Calculated properties

Calculations on an In atom (bonded to 5 O; to 6 O without the defect; 3.33 Å from the defect) at interstitial H (charge +1; as a hydroxyl; nearest metals In at 2.6 Å, Ga at 2.6 Å, In at 2.7 Å, In at 3.1 Å and In at 3.2 Å) in non-crystalline In–Ga–Zn oxide with [In]:[Ga]:[Zn] = 2:1:3 with HSE06 on r²SCAN geometries (remark: such values missed their lab check, which had only other elements; a learned potential made the glass; includes a lasting rearrangement of the glass) yield a ¹¹⁵In NQCC (C_Q) of -387 MHz. Calculations on an In atom (bonded to 5 O; to 6 O without the defect; 3.99 Å from the defect) at an O vacancy (charge 0; the missing O was bonded to 1 In, 2 Ga and 1 Zn; nearest metals In at 1.6 Å, Ga at 1.7 Å, Ga at 2.3 Å, Zn at 2.8 Å and Ga at 3.4 Å) in amorphous In-Ga-Zn oxide (In:Ga:Zn = 2:3:1) with r²SCAN (remark: such values missed their lab check, which had only other elements; a learned potential made the glass) yield a ¹¹⁵In NQCC (C_Q) of -151 MHz and a quadrupolar asymmetry of 0.44. With r²SCAN with semicore states, we obtain for an In atom (bonded to 6 O at 2.12 to 2.33 Å) in a-InGaO (In:Ga = 2:1) (pristine, quenched model 4) (remark: such values missed their lab check, which had only other elements; a learned potential made the glass) a ¹¹⁵In NQCC (C_Q) of -138 MHz. Calculations on an In atom (bonded to 5 O; to 6 O without the defect; 2.38 Å from the defect) at an O vacancy (charge +2; the missing O was bonded to 4 In; nearest metals In at 2.4 Å, In at 2.4 Å, In at 2.7 Å, In at 2.9 Å and Zn at 3.6 Å) in a-InZnO (In:Zn = 2:1) with HSE06 on r²SCAN geometries (remark: such values missed their lab check, which had only other elements; a learned potential made the glass) yield a ¹¹⁵In NQCC (C_Q) of 333 MHz.